HgS4SnZn2 (I-42m, no. 121) / TASK (remark: doubtful) / electron effective mass 0.72 m_0
Cd2ClFeO3 (P4/nmm, no. 129) / optB88-vdW / total magnetic moment per atom 0.61 μB/atom
Ag2ZnSiSe2Te2 (C2) / r²SCAN / electron effective mass 0.11 m_0
Ca2Ir2Al (Immm), +1.5% uniaxial strain along [001] / r²SCAN+rVV10 / density of states N(E) averaged over approximately E_F ± 0.2 eV 0.429 states/eV per atom
Sr5Ag (P4/mmm), +2% biaxial strain in the (100) plane / HISS (remark: doubtful) / strain energy 3.872 meV atom⁻¹
CaSSeZn (R3m, no. 160) / PBEsol / lowest optical phonon frequency at Γ (imaginary shown as negative) 41.86 cm-1
Li2SiSe3 (Cc) / LDA / V/N 21.8 A^3/atom
Ni5Ir (P4/mmm) / r²SCAN / V/N 11.4 A^3/atom
HfS8Sn3 (P3m1, no. 156) / LDA (remark: doubtful: it includes the strain energy of another functional's geometry) / ΔE_f -0.81 eV atom⁻¹
Al2GeNOSc (R-3m, no. 166) / MS2 / density of states N(E) averaged over approximately E_F ± 0.4 eV 0.459 states/eV per atom
AlC2PbTi4 (P-6m2, no. 187) / r²SCAN / V/N 14.7 A^3/atom
CaAl2As2 (R-3m) / PET-OMat-S (machine-learned potential) (remark: without LO-TO splitting) / highest-frequency Γ mode without LO–TO splitting 415 cm-1
TeZn (P6422, no. 181), at 2 GPa / r²SCAN / hole effective mass m_h* harmonically averaged over directions 0.287 m_0; vs experimental value: TeZn (F-43m) at ambient pressure: hole mass 0.6 m_e (300 K)
Ta5WCo4 (P4/mmm) / r²SCAN / V/N 14.6 A^3/atom
Li3AgAl4O8 (R-3m) / SevenNet-0 (machine-learned potential) (remark: without LO-TO splitting) / highest-frequency Γ mode without LO–TO splitting 765 cm-1
Cd6S5Te (R3), +1% uniaxial strain along [1-100] / GW (G₀W₀@r²SCAN) / theoretical E_gap 1.87 eV